Calculated properties

Formula  Symmetry  Case  Method  Remark  Result
InGaZnO4 (amorphous)  -  O atom (neighbours Ga at 1.87 Å (which has 4 O), Zn at 2.09 Å (3 O), In at 2.09 Å (6 O); 3.26 Å from the defect) at an O vacancy (charge 0; the missing O was bonded to 2 Ga and 1 Zn; nearest metals Ga at 2.3 Å, Zn at 2.7 Å, Ga at 3.1 Å, Ga at 3.2 Å and Zn at 3.5 Å)  r²SCAN with a full core hole  such values missed their lab check; a learned potential made the glass; includes a lasting rearrangement of the glass  O K-edge XANES onset shift (same atom, with defect minus without) -0.87 eV; shift in the center of gravity of the O K-edge absorption relative to the same atom without the defect -0.09 eV
the aqueous cleavage of the Si-N bond of SiF2-NH in the ring SiF2NH(SiH2NH)2 (a cluster model of silicon nitride) by acid hydrolysis with H3O⁺  -  3 further explicit waters, etchant at 1 mol/L, associative path  LC-ωPBE-D3(BJ)/SMD//B3LYP-D4  this method missed its lab check  complexation free energy at 25 °C (reactant complex minus separated reactants) 39.2 kJ/mol; first transition-state free energy referenced to the reactants at infinite separation (silicon–oxygen bond formation, 25 °C) 60.3 kJ/mol; ΔG(INT1, adduct) at 25 °C relative to separated reactants 44.5 kJ/mol; G(INT2, adduct) − G(separated reactants) at 25 °C 47.3 kJ/mol; Gibbs free energy of TS3 (2 H transfers) relative to the separated reactants at 25 °C 53.5 kJ/mol; Int3 adduct free energy vs. free reactants (25 °C) 16.2 kJ/mol
zinc-blende BP  F-43m  interstitial Cu  hybrid DFT (HSE06)  a lower state may be missing; this method missed its lab check  q_max (stable charge states) 1 e; lowest stable net charge 0.00 e
heavily boron-doped SiGe (F-43m, 1.5×10²¹ dopant atoms/cm³ on 6.25% of the silicon sites)  -  chemically ordered alloy, periodic neutral impurities, r2SCAN lattice of the undoped host, spin-orbit coupling neglected  HSE06 on r²SCAN geometries  this method missed its lab check  m*h,opt 0.348 m0; ωp (unscreened) 2.41 eV
CH2-bridged OSG (SiCOH) with CH2 at 25% of the bridging sites (modeled as Si32C16O48H32)  -  one HCl molecule, energetically preferred site in one glass model, centered 3.13 Å from the nearest atom of the unperturbed network, closest approach H–O at 1.82 Å, guest at rest  r²SCAN+rVV10  the glass is a bond-switching model  largest harmonic wavenumber of the guest species with the host immobilized 2560 cm^-1; 2nd highest harmonic normal-mode frequency of the gas species with the glass network fixed 570 cm^-1; ω_harm of the guest (3rd highest mode, fixed host) 420 cm^-1; 4th highest harmonic eigenfrequency of the guest with the glass immobilised 100 cm^-1; 5th highest harmonic eigenfrequency of the guest with the glass immobilised 40 cm^-1; 6th highest harmonic eigenfrequency of the guest with the glass immobilised 30 cm^-1
reaction Ti(NH)Br* + H* → Ti(NH)* + HBr* on the N/Ti-terminated TiN(100) surface  -  -  r²SCAN+rVV10//rev-vdW-DF2  the same calculation in rev-vdW-DF2 missed its lab check; freeing the products takes more than this barrier; only an estimate, as no saddle converged; a reactant or product has no intact minimum  ΔE‡ from the separately adsorbed reactants 3.17 eV
theta-aluminum oxide  -  substitutional N impurity at the O site, charge 0, spin 1/2, on the O site with 3 Al at a mean 1.79 Å, about Cs symmetry, nucleus: Al with 5 O at 1.88 to 2.02 Å and 1 N at 1.91 Å, 1.91 Å from the atom with the most spin  PBEsol on HSE06 geometries  -  e²qQ/h of ²⁷Al -7.28 MHz; site spin magnetisation (Voronoi-cell integration) -0.001 electrons
LuRh  Pm-3m  r2SCAN structure  LAK  -  Sharvin conductance per unit area through the (001) plane 0.443 ×10¹⁵ S/m²; Sharvin conductance per unit area through the (110) plane 0.472 ×10¹⁵ S/m²; Sharvin conductance per unit area through the (111) plane 0.482 ×10¹⁵ S/m²
PF_ads → F_ads + P_ads on IrAl(110), Al/Ir-terminated  -  -  harmonic transition-state theory on r²SCAN+rVV10//rev-vdW-DF2  the same calculation in rev-vdW-DF2 missed its lab check on barriers; the saddle has no imaginary mode on a rigid slab; the saddle is mainly another motion than the bond's breaking  log10 of the reverse reaction rate per site in s⁻¹ at unit coverages and 300 °C 12.0
Al at the Σ9 symmetric tilt boundary with GB plane (114) and tilt axis [1-10] in bcc Mo  -  on a Mo site at a distance of 1.3 Å from the grain boundary plane, 1 solute atom per 0.84 nm² of boundary  DFT (r2SCAN)  this method missed its lab check  impurity segregation energy with respect to the substitutional position in bulk Mo (negative = attractive) 0.04 eV
an O vacancy holding two H in amorphous In-Ga-Zn oxide (In:Ga:Zn = 5:1:6)  -  mean over sites  HISS + transition-state theory with r²SCAN prefactors  a learned potential made the glass; not checked against measurements; a larger cell would probably lower r2SCAN's barrier at some sites  log10(Γ/s⁻¹) of the minimum-barrier 2 H(metal) → H2 transition, q = 0, T = 100 °C -8.5; log10(Γ/s⁻¹) of the minimum-barrier 2 H(metal) → H2 transition, q = 0, T = 250 °C -2.2; log10(Γ/s⁻¹) of the minimum-barrier 2 H(metal) → H2 transition, q = 0, T = 400 °C 1.3
interstitial Fe inside the layer in free-standing monolayer 1T-SnS2  -  -  hybrid DFT (HSE06)  a further charge may be stable  equilibrium charge state at midgap 1 e; upper end of the range of stable charges 1 e; lower end of the range of stable charges 0.00 e